When an ordered monolayer of the phosphonic acid C10H6F17O3P (R-PO(OH)2 → RPO3* + H2, R = 1H,1H,2H,2H-perfluorodecyl) on clean Co(0001) (3.81 molecules per nm², 2 per cell) is calculated with optB88-vdW on rev-vdW-DF2 geometries (remark: this kind of calculation missed its lab check; such changes were mostly too negative; noisy by about 0.05 eV), the change in work function on coating is 0.81 eV.